perfect crystal of fcc Cu, minimal cell that admits no slip, under tension along the (310) plane normal at 0 K, no transverse strain or shear, positive stress means tension | RPBE | stress along the loading direction at 0% strain -0.2 GPa | stress along the loading direction at 3% strain 4.5 GPa | stress along the loading direction at 6% strain 8.2 GPa | stress along the loading direction at 9% strain 11.0 GPa | stress along the loading direction at 12% strain 13.1 GPa | stress along the loading direction at 15% strain 14.7 GPa
interstitial B at the Σ7 (321)[-111] symmetric tilt grain boundary in bcc W, 0.38 nm² of GB area per B atom, stretched perpendicular to the GB plane at 0 K, in-plane lattice parameters fixed, bicrystal of 60 sites, 5.5 Å minimum width, GBs 13 Å apart, strain measured from the undoped bicrystal length, tension taken as positive | r2SCAN | stress along the loading direction at 0% strain -4.0 GPa | stress along the loading direction at 3% strain 9.0 GPa | stress along the loading direction at 6% strain 19.5 GPa | stress along the loading direction at 9% strain 27.8 GPa | stress along the loading direction at 12% strain 34.0 GPa | stress along the loading direction at 15% strain 37.5 GPa
Re substituting for Mo at the Σ3 (111)[1-10] symmetric tilt grain boundary in bcc Mo, 0.17 nm² of GB area per Re atom, stretched perpendicular to the GB plane at 0 K, in-plane lattice parameters fixed, bicrystal of 30 sites, 4.5 Å minimum width, GBs 14 Å apart, strain measured from the undoped bicrystal length, tension taken as positive | r2SCAN | stress along the loading direction at 18% strain 36.6 GPa | stress along the loading direction at 19.5% strain 37.7 GPa